DD-PBE0 on HSE06 geometries run on m-zirconium oxide, Al(Zr)-Al(Zr) associate, charge -1, spin 1/2, about C1 symmetry, nucleus: Zr with 7 O at 2.09 to 2.25 Å, 4.0 Å from the atom with the most spin (remark: this charge is never the stable one; the isotropic part is numerically unsure by about 3 MHz; the isotropic part lacks core polarization) finished: isotropic hyperfine parameter a for zirconium-91 = -0.41 MHz
DD-PBE0 on HSE06 geometries run on zirconium orthosilicate (ZrSiO4) [I41/amd], V(O)-Al(Si) associate, charge +2, spin 1/2, about C1 symmetry, nucleus: Zr with 8 O at 2.10 to 2.28 Å, 2.24 Å from the atom with the most spin (remark: the isotropic part is numerically unsure by about 3 MHz; the isotropic part lacks core polarization) finished: isotropic hyperfine parameter a for zirconium-91 = 8.99 MHz